First-principles data

Formula  Symmetry  Theory  Result
TlFe2S2 (thallium iron sulfide)  Cmcm, no. 63  r2SCAN  ρ_calc 6.43 g cm⁻³; decomposition energy (negative if stable) 18 meV per atom; cohesive energy 3.94 eV per atom
intermetallic Fe2NiPd  P4/mmm, no. 123  PBE  total magnetic moment per atom 1.6 Bohr magnetons per atom